DFT-PBEsol run on MgCu₂Se₂ (No. 115), +1% [100] uniaxial strain, lateral dimensions fixed finished: total energy per atom referenced to zero strain = 0.623 meV per atom, uniaxial stress σ (positive in tension) = 1.036 GPa
PET-OMat-S (machine-learned potential) run on Sn₄SiGe₃ (No. 156), [0001]–[112̄0] shear strain: +1.2% finished: total energy per atom referenced to zero strain = 0.268 meV per atom, shear stress = 0.269 GPa
SevenNet-l3i5 (machine-learned potential) run on Ni₇AuIn₄ (No. 10), [100]–[010] shear strain: +4.5% finished: total energy per atom referenced to zero strain = 1.438 meV per atom, shear stress = 0.714 GPa
DFT-PBE run on A15 Nb₃Sb, uniaxial strain ∥ [110]: -1% finished: total energy per atom referenced to zero strain = 1.317 meV per atom, uniaxial stress σ (positive in tension) = -2.151 GPa
PW91 run on Na₃Cl₂Br (No. 187), -3% equibiaxial strain in (0001) finished: total energy per atom referenced to zero strain = 7.656 meV per atom, average of the two in-plane principal stresses (tension taken as positive) = -1.742 GPa
MACE-MPA-0 (machine-learned potential) run on Cd2Hg2ZnTe5 (R3m), +1.5% biaxial strain in the (0001) plane, other dimensions held finished: total energy per atom referenced to zero strain = 4.028 meV per atom, average of the two in-plane principal stresses (tension taken as positive) = 1.179 GPa
PET-MAD-S 1.6+D3(BJ) (machine-learned potential) run on Ge3SiO8 (P2/m), +2% biaxial strain in the (100) plane finished: total energy per atom referenced to zero strain = 10.34 meV per atom, average of the two in-plane principal stresses (tension taken as positive) = 9.238 GPa
Tersoff (force field) run on SiGe (P3m1), +2% biaxial strain in the (10-10) plane finished: total energy per atom referenced to zero strain = 9.407 meV per atom, average of the two in-plane principal stresses (tension taken as positive) = 3.445 GPa
BLYP run on AgInAsCl (No. 156), +1% equibiaxial strain in (0001) finished: total energy per atom referenced to zero strain = 0.992 meV per atom, average of the two in-plane principal stresses (tension taken as positive) = 0.600 GPa
PET-OMAD-S (machine-learned potential) run on MnP-type nickel monosilicide (No. 62), +2% equibiaxial strain in (001) finished: total energy per atom referenced to zero strain = 7.710 meV per atom, average of the two in-plane principal stresses (tension taken as positive) = 5.050 GPa
DFT-PBEsol run on chalcopyrite copper indium selenide, -0.75% equibiaxial strain in (001) finished: total energy per atom referenced to zero strain = 0.563 meV per atom, average of the two in-plane principal stresses (tension taken as positive) = -0.473 GPa
DFT-PBEsol run on Sc₂InN₃ (No. 12), uniaxial strain ∥ [001]: +1.5% finished: total energy per atom referenced to zero strain = 2.459 meV per atom, uniaxial stress σ (positive in tension) = 4.636 GPa